Computed values

Zn2MnO3 (space group Cc, no. 9) was studied in hybrid DFT (HSE06), where its calculated smallest direct gap equals 1.86 eV.
Within hybrid DFT (HSE06), Sm3Cu2CmO8 (space group P4mm, no. 99) (remark: 4f levels left out) is found to have a calculated smallest direct gap of 2.21 eV.